First-principles data

MoP (P63/mmc), started as NiAs type by DFT (PBE) → density of states within about 0.2 eV of the Fermi level 0.443 states/eV per atom, mean Fermi velocity 5.732 10⁵ m/s, energy relative to the WC type structure 54.92 meV/atom
Cd1 Se5 Zn4 (I-4m2, #119) by r2SCAN meta-GGA → hole mass (harmonic mean over directions) 0.269 m_e
Hf1 S4 Ti1 (P3m1, #156) by rVV10 (remark: doubtful: it includes the strain energy of another functional's geometry) → formation energy -1.5 eV/atom
B6 Ba1 (Pm-3m, #221) by RPBE+D3 → lowest optical phonon at the zone centre (negative if imaginary) 184.0 cm⁻¹
WO3 (P4/nmm), -1.6% biaxial strain in the (001) plane by HSE06@PBE → calculated band gap 2.2 eV; vs measured: unstrained WO3 (γ, monoclinic I): band gap = 2.6 eV (298 K)
B5 C1 Mg3 (Amm2, #38), -1.2% biaxial strain parallel to (010) by DFT (PBE) → volume 9 Å³/atom
Br1 K1 O3 (R3m, #160) by r2SCAN meta-GGA (remark: without LO-TO splitting) → highest zone-center phonon frequency 792 cm-1
Sb2 Se1 Te2 (C2/m, #12) by PBE+D3(BJ) → formation energy -0.1 eV/atom
Ge3 O8 Si1 (Immm, #71) by r2SCAN+rVV10 → volume 9 Å³/atom
Nb1 P2 Ta1 (P-6m2, #187) by PET-OMat-S (machine-learned potential) (remark: doubtful: it relaxed to a cell whose proportions differ from the given one's by over 8%) → bulk modulus 177 GPa
NbMo (Pm-3m) by DFT-LDA (remark: without LO-TO splitting) → highest zone-center phonon frequency 261 cm-1
Sn3TeSe3S2 (R3) by PET-OMAD-S (machine-learned potential) (remark: without LO-TO splitting) → highest zone-center phonon frequency 285 cm-1